Simulation summary

When Cr3Mo2WB6 (space group C2) is calculated with r²SCAN, the average Cr-site bond length (7 nearest neighbors) is 2.259 Å.